crystal & symmetry & system & theory & remark & result \\
\hline
3C-SiC & F$\bar{4}$3m & B$_\text{C}$–B$_\text{C}$, minimum-energy configuration at every charge state & DD-r²SCAN & not checked against measurements & relaxation volume of the defect with charge 0 8.6 Å^3; minimum dE_f/dε over defect orientations for biaxial tensile strain in the (001) plane, charge state 0 -249 meV/%; max. slope of formation energy vs. (001) biaxial tensile strain across orientational variants of the defect, charge 0 -11 meV/%; strain sensitivity of the defect formation energy under [110] uniaxial tensile stress, signed minimum over orientations (q = 0) -137 meV/%; highest slope of formation energy vs. tensile strain among defect orientations, uniaxial stress along [110], charge 0 125 meV/% \\
monoclinic Ga$_{2}$O$_{3}$ & - & N$_\text{O}$–V$_\text{O}$, minimum-energy configuration at every charge state & HSE06 & not checked against measurements & ΔV$_{rel}$ (q = +1, E$_{F}$ = E$_{V}$) 7.3 Å^3; V$_{rel}$ (q = +1, E$_{F}$ = CBM) 14.7 Å^3; gradient of formation energy against tensile biaxial strain, (001) plane, charge +1, p-type limit (E$_{F}$ at VBM) -71 meV/%; strain coefficient of the formation energy for uniaxial stress along [100], tension positive, charge state q = +1, E$_{F}$ = VBM -4 meV/% \\
TaN & P$\bar{6}$m2 & fluorine interstitial migration, highest saddle point on the [001] migration path, F adjacent to 3 N and 6 Ta & r2SCAN & rough, from a coarse k-mesh & trace of the relaxation volume tensor 8.5 Å^3 \\
monoclinic HfO$_{2}$ & P2$_{1}$/c & N$_\text{O}$–Cu$_\text{i}$, minimum-energy configuration at every charge state & HSE06 & not checked against measurements & relaxation volume of the defect with charge 0 7.4 Å^3; biaxial strain coefficient of the formation energy, (001) plane, tensile strain positive, charge state q = 0 -135 meV/%; ∂E$_{form}$/∂ε for [100] uniaxial loading with free lateral relaxation, tensile strain positive, charge 0 -50 meV/% \\
alpha-Al$_{2}$O$_{3}$ & R$\bar{3}$c & Ni$_\text{i}$, minimum-energy configuration at every charge state & r2SCAN & not checked against measurements & relaxation volume of the defect with charge 0 12.6 Å^3; biaxial strain coefficient of the formation energy, (001) plane, tensile strain positive, charge state q = 0 -259 meV/%; strain sensitivity of the defect formation energy under [100] uniaxial tensile stress, signed minimum over orientations (q = 0) -102 meV/%; highest slope of formation energy vs. tensile strain among defect orientations, uniaxial stress along [100], charge 0 -75 meV/% \\
ordered Hf$_{0.5}$Zr$_{0.5}$O$_{2}$ & Pc & Cu$_\text{Hf}$, ordered phase of the alloy, minimum-energy defect configuration at each q & r2SCAN & not checked against measurements & ΔV$_{rel}$ (q = -3, E$_{F}$ = E$_{V}$) 8.4 Å^3; V$_{rel}$ (q = -3, E$_{F}$ = CBM) 2.1 Å^3; gradient of formation energy against tensile biaxial strain, (001) plane, charge -3, p-type limit (E$_{F}$ at VBM) -83 meV/%; strain coefficient of the formation energy for uniaxial stress along [100], tension positive, charge state q = -3, E$_{F}$ = VBM 24 meV/% \\
alpha-quartz SiO2 & P3221 & Be on Si's site, in its lowest form at each charge & HSE06 & not checked against measurements & ΔV$_{rel}$ (q = -2, E$_{F}$ = E$_{V}$) -1.5 Å^3; V$_{rel}$ (q = -2, E$_{F}$ = CBM) -35.1 Å^3; gradient of formation energy against tensile biaxial strain, (001) plane, charge -2, p-type limit (E$_{F}$ at VBM) -7 meV/%; strain coefficient of the formation energy for uniaxial stress along [100], tension positive, charge state q = -2, E$_{F}$ = VBM -3 meV/% \\
β-Si$_{3}$N$_{4}$ & - & Sb$_\text{Si}$, minimum-energy configuration at every charge state & r2SCAN & not checked against measurements & ΔV$_{rel}$ (q = -1, E$_{F}$ = E$_{V}$) 9.1 Å^3; V$_{rel}$ (q = -1, E$_{F}$ = CBM) 6.8 Å^3; gradient of formation energy against tensile biaxial strain, (001) plane, charge -1, p-type limit (E$_{F}$ at VBM) -340 meV/%; strain sensitivity of the defect formation energy under [100] uniaxial tensile stress, signed minimum over orientations (q = -1, Fermi level at VBM) -241 meV/%; formation energy change per unit tensile strain under [100] uniaxial stress, highest value over orientations, q = -1, E$_{F}$ at the valence band maximum 25 meV/% \\
diamond cubic Si & Fd$\bar{3}$m & Sc$_\text{Si}$, minimum-energy configuration at every charge state & DD-r²SCAN & - & ΔV$_{rel}$ (q = +1, E$_{F}$ = E$_{V}$) 5.1 Å^3; V$_{rel}$ (q = +1, E$_{F}$ = CBM) 2.4 Å^3; gradient of formation energy against tensile biaxial strain, (001) plane, charge +1, p-type limit (E$_{F}$ at VBM) -40 meV/%; strain sensitivity of the defect formation energy under [110] uniaxial tensile stress, signed minimum over orientations (q = +1, Fermi level at VBM) -90 meV/%; formation energy change per unit tensile strain under [110] uniaxial stress, highest value over orientations, q = +1, E$_{F}$ at the valence band maximum 53 meV/% \\
NiSi & Pnma & phosphorus interstitial migration, at rest P takes a site of Ni and pushes that atom out, at the highest saddle for diffusion in three dimensions, P next to 4 Si and 5 Ni, host Si displaced off the lattice sites & r2SCAN & rough, from a coarse k-mesh & trace of the relaxation volume tensor 19.3 Å^3 \\
wurtzite AlN & - & Zn$_\text{Al}$–H$_\text{i}$, minimum-energy configuration at every charge state & HSEsol & not checked against measurements & ΔV$_{rel}$ (q = +1, E$_{F}$ = E$_{V}$) 8.3 Å^3; V$_{rel}$ (q = +1, E$_{F}$ = CBM) 15.1 Å^3; gradient of formation energy against tensile biaxial strain, (001) plane, charge +1, p-type limit (E$_{F}$ at VBM) 5 meV/%; strain sensitivity of the defect formation energy under [100] uniaxial tensile stress, signed minimum over orientations (q = +1, Fermi level at VBM) -38 meV/%; formation energy change per unit tensile strain under [100] uniaxial stress, highest value over orientations, q = +1, E$_{F}$ at the valence band maximum 22 meV/% \\
bixbyite In$_{2}$O$_{3}$ & - & N$_\text{O}$–V$_\text{In}$, minimum-energy configuration at every charge state & DD-r²SCAN & not checked against measurements & ΔV$_{rel}$ (q = +2, E$_{F}$ = E$_{V}$) 3.6 Å^3; V$_{rel}$ (q = +2, E$_{F}$ = CBM) 15.0 Å^3; minimum dE_f/dε over defect orientations for biaxial tensile strain in the (001) plane, q = +2, E$_{F}$ at the VBM -52 meV/%; upper bound over defect orientations of the formation energy change per unit tensile biaxial strain in the (001) plane, charge +2, Fermi level at VBM -33 meV/%; strain sensitivity of the defect formation energy under [110] uniaxial tensile stress, signed minimum over orientations (q = +2, Fermi level at VBM) -31 meV/%; formation energy change per unit tensile strain under [110] uniaxial stress, highest value over orientations, q = +2, E$_{F}$ at the valence band maximum 8 meV/% \\
wurtzite GaN & - & W$_\text{Ga}$, minimum-energy configuration at every charge state & DD-r²SCAN & not checked against measurements & ΔV$_{rel}$ (q = +2, E$_{F}$ = E$_{V}$) 6.0 Å^3; V$_{rel}$ (q = +2, E$_{F}$ = CBM) 18.0 Å^3; gradient of formation energy against tensile biaxial strain, (001) plane, charge +2, p-type limit (E$_{F}$ at VBM) -208 meV/%; strain sensitivity of the defect formation energy under [100] uniaxial tensile stress, signed minimum over orientations (q = +2, Fermi level at VBM) -85 meV/%; formation energy change per unit tensile strain under [100] uniaxial stress, highest value over orientations, q = +2, E$_{F}$ at the valence band maximum -62 meV/% \\
CaF2-type NiSi$_{2}$ & - & Pt$_\text{Ni}$ & RPBE & not checked against measurements & trace of the relaxation volume tensor 9.3 Å^3; rate of change of formation energy with (001) in-plane biaxial tensile strain -46 meV/%; strain derivative of the defect formation energy under uniaxial tension along [100] -14 meV/% \\